Computed values

When Hf2N2Se [P-3m1] is calculated with SevenNet-0 (machine-learned potential), the shear modulus (Hill average) is 53.20 GPa, the Young's modulus (Hill average) is 144.1 GPa, the elastic constant C11 is 252.8 GPa, the elastic constant C12 is 147.1 GPa, the elastic constant C13 is 113.5 GPa and the elastic constant C33 is 234.2 GPa.
When InGa4P2Bi3 [R3m] is calculated with DFT (PBE) (remark: doubtful: it includes the strain energy of another functional's geometry), the energy of formation is 0.0 eV per atom.